amorphous InGaZnO4 with a low mass density of 5.53 g cm⁻³, O atom (bonded to 1 Ga and 3 Zn; 2.91 Å from the defect) at an O vacancy holding one H (charge +1; as H on metal; the missing O was bonded to 1 In and 2 Zn; nearest metals Zn at 1.5 Å, Zn at 1.6 Å, In at 2.5 Å, Ga at 2.9 Å and Zn at 3.4 Å)
functional: r2SCAN
remark: not checked against measurements; a learned potential made the glass; without the cell's charged background, about 0.2 eV higher per unit of positive charge; with the core hole its sign may differ
initial-state oxygen 1s core-electron binding energy minus its mean value in the film without defects: 0.29 eV
defect-induced initial-state shift in the O 1s binding energy of the same atom: -0.20 eV

alpha-quartz SiO2 in P3221, Ir on Si's site, charge -3, spin 1, about C1 symmetry, nucleus: Ir with 4 O at 1.91 to 2.18 Å and 1 Si at 2.23 Å, part of the defect and with the most spin
functional: PBEsol on HSE06 geometries
remark: the ground state is unsure
atomic spin population (Voronoi partitioning): 1.347 electrons